Crystal	System	Functional	Remark	Result
clean (0001) facet of Ru	reaction Ti(NMe2)4 → Ti(NMe2)3* + NMe2* (Ti(NMe2)4 = tetrakis(dimethylamido)titanium) at a full inhibitor layer of (dimethylamino)trimethylsilane (bound by SiMe3(NMe2) → SiC5H14N* + ½ H2; 1.9 per nm²), 1.57 nm² supercell, gas pressure 10 Pa	transition-state theory on rev-vdW-DF2//r2SCAN+rVV10	not checked against measurements; from a constrained structure, not a true saddle; the inhibitors move aside, over an unknown barrier; the top may be a constrained point on the way into the layer; with estimated vibrations	base-10 logarithm of the unimolecular rate constant from the adsorbed state in s⁻¹ at 250 °C -1.7
a-Al2O3 slab with 7.2 surface OH per nm²	reaction O-H* + Hf(NMe2)4 → O-Hf(NMe2)3* + HNMe2 (Hf(NMe2)4 = tetrakis(dimethylamido)hafnium) at a full inhibitor layer of aniline (bound by aniline + OH* → C6H6N* + H2O; 4.5 per nm²), less one molecule per cell,, 1.11 nm² supercell, gas pressure 10 Pa	transition-state theory on ωB97M-V//r2SCAN+rVV10	not checked against measurements; from a constrained structure, not a true saddle; one patch of a glass that a learned potential made; the slab has a lower form; with estimated vibrations	base-10 logarithm of the unimolecular rate constant from the adsorbed state in s⁻¹ at 250 °C -29.4
hydroxylated monoclinic ZrO2(-111), with 4.5 bridging OH per nm²	reaction Ru(tmm)(CO)3 → Ru(tmm)(CO)2* + CO (Ru(tmm)(CO)3 = tricarbonyl(trimethylenemethane)ruthenium) at a full inhibitor layer of butylphosphonic acid (bound by BuPO3H2 + OH* → PC4H10O3* + H2O; 4.5 per nm²), 1.33 nm² cell, gas at 10 Pa	transition-state theory on optB88-vdW//r2SCAN+rVV10	not checked against measurements; a surface atom is drawn up, over an unknown barrier; from a constrained structure, not a true saddle; the reference layer relaxed to a lower form; with estimated vibrations	base-10 logarithm of the unimolecular rate constant from the adsorbed state in s⁻¹ at 250 °C -72.3
a-HfO2 slab with 6.7 surface OH per nm²	reaction O-[C3H9Si]* + HfCp2Cl2 → O-Hf(C5H5)2Cl* + [C3H9Si]Cl (HfCp2Cl2 = dichlorobis(cyclopentadienyl)hafnium) at a full inhibitor layer of (dimethylamino)trimethylsilane (bound by SiMe3(NMe2) + H* → SiC3H9* + C2H7N; 2.5 per nm²), 1.19 nm² supercell, gas pressure 10 Pa	transition-state theory on ωB97M-V//r2SCAN+rVV10	not checked against measurements; a higher saddle may lie on the way; an unconfirmed saddle; one patch of a glass that a learned potential made; with estimated vibrations	base-10 logarithm of the unimolecular rate constant from the adsorbed state in s⁻¹ at 250 °C -18.7
clean (111) facet of Cu	reaction pyrrole → C4H4N* + H* (by C-H scission), 0.88 nm² supercell, gas pressure 10 Pa	transition-state theory on optB88-vdW//r2SCAN+rVV10	r2SCAN+rVV10 missed its lab check on sticking probabilities; with estimated vibrations	base-10 logarithm of the unimolecular rate constant from the adsorbed state in s⁻¹ at 250 °C -0.5
amorphous Si3N4 film surface with NH2 and NH site densities of 4.3 and 4.3 nm⁻², respectively	reaction SiMe2Cl2 → SiC2H6Cl* + Cl* (SiMe2Cl2 = dichlorodimethylsilane), 1.16 nm² supercell, gas pressure 10 Pa	transition-state theory on ωB97M-V//r2SCAN+rVV10	r2SCAN+rVV10 missed its lab check on sticking probabilities; its edge-sharing tetrahedra may be unusually reactive; one patch of a glass that a learned potential made; the slab has a lower form; with estimated vibrations	base-10 logarithm of the unimolecular rate constant from the adsorbed state in s⁻¹ at 250 °C 3.8
a-SiO2 slab with 4.1 surface OH per nm²	reaction O-H* + Mo(PhEt)2 → O-Mo(PhEt)(PhEt·H)* (Mo(PhEt)2 = bis(ethylbenzene)molybdenum) at a full inhibitor layer of trimethoxy(propyl)silane (bound by Si(nPr)(OMe)3 + H* → SiC5H13O2* + CH4O; 2.8 per nm²), 1.45 nm² supercell, gas pressure 10 Pa	transition-state theory on HSE06-D3(BJ)//r2SCAN+rVV10	not checked against measurements; an unconfirmed saddle; one patch of a glass that a learned potential made; the slab has a lower form; with estimated vibrations	base-10 logarithm of the unimolecular rate constant from the adsorbed state in s⁻¹ at 250 °C -30.3
clean (110) facet of Mo	reaction HBpin → B(pin)* + H* (HBpin = pinacolborane), 1.12 nm² supercell, gas pressure 10 Pa	transition-state theory on rev-vdW-DF2//r2SCAN+rVV10	this method missed its lab check on sticking probabilities	base-10 logarithm of the unimolecular rate constant from the adsorbed state in s⁻¹ at 250 °C 12.9; log10 of the backward rate constant (s⁻¹) at 250 °C 10.3; log10 of the reaction probability per impingement at T = 250 °C 0.0